carborundum (P3m1, #156) was studied in SevenNet-0 (machine-learned potential), where its lowest zone-centre optic mode frequency (negative when imaginary) equals 162.6 cm-1. Ba2 O6 Ti1 Zr1 (Fm-3m, #225) (+1.5% [110] uniaxial strain) was studied in rigid-ion Morse (force field), where its lowest zone-centre optic mode frequency (negative when imaginary) equals 116.2 cm-1. Cd1 K1 Sb1 (P4/nmm, #129) (+1.5% [110] uniaxial strain, lateral dimensions fixed) was studied in r2SCAN (remark: doubtful), where its lowest zone-centre optic mode frequency (negative when imaginary) equals 24.64 cm-1. Within MACE-MPA-0+D3(BJ) (machine-learned potential), In1 O6 Rb1 Zr2 (I-42m, #121) (at 4 gigapascals) is found to have a lowest zone-centre optic mode frequency (negative when imaginary) of -140.3 cm-1. Within MACE-MPA-0 (machine-learned potential), SnGeSeTe (R3m) (+3% uniaxial strain along [0001], other dimensions held) is found to have a lowest zone-centre optic mode frequency (negative when imaginary) of 52.88 cm-1. Al2 Ni1 Ru1 (P4/mmm, #123) was studied in PBEsol, where its lowest zone-centre optic mode frequency (negative when imaginary) equals 166.9 cm-1. Experimentally, unstrained ZnO (wurtzite, P63mc) has an electronic permittivity of 3.7 (298 K). Within PBE, rock-salt ZnO (Fm-3m) (+2% biaxial strain in the (111) plane, other dimensions held) is found to have a lowest zone-centre optic mode frequency (negative when imaginary) of 165.4 cm-1 and an average ε∞ of 5.804. ZrCoSb (F-43m) (on the lattice of ZrCoBi) was studied in r2SCAN, where its lowest zone-centre optic mode frequency (negative when imaginary) equals 185.2 cm-1. C4 Mo1 Nb1 Ti2 (Cmm2, #35) was studied in MACE-MPA-0 (machine-learned potential), where its lowest zone-centre optic mode frequency (negative when imaginary) equals 113.7 cm-1. boron nitride (P-6m2, #187) (-0.5% [11-20] uniaxial strain) was studied in GFN1-xTB (tight binding), where its lowest zone-centre optic mode frequency (negative when imaginary) equals 11.34 cm-1. Within PET-OMAD-S (machine-learned potential), AuCuSn2 (P-3m1) (-3.6% uniaxial strain along [0001]) is found to have a lowest zone-centre optic mode frequency (negative when imaginary) of 71.41 cm-1. Within PET-MAD-S 1.6 (machine-learned potential), In1 N2 Sc1 (P4/mmm, #123) is found to have a lowest zone-centre optic mode frequency (negative when imaginary) of 169.5 cm-1. Within PBEsol, Ge3 N8 Si1 Sn2 (Cm, #8) (biaxial ε∥ = +0.5%, (001) plane) is found to have a lowest zone-centre optic mode frequency (negative when imaginary) of 123.7 cm-1. hafnium nickel stannide half-Heusler was studied in PBE, where its lowest zone-centre optic mode frequency (negative when imaginary) equals 165.0 cm-1. Within PBE+D3(BJ), trigonal Te (P3221) (-0.8% uniaxial strain along [11-20]) is found to have a lowest zone-centre optic mode frequency (negative when imaginary) of 80.02 cm-1. Mg1 O8 Ta2 Zr1 (P2, #3) was studied in MACE-MPA-0 (machine-learned potential), where its lowest zone-centre optic mode frequency (negative when imaginary) equals 88.70 cm-1.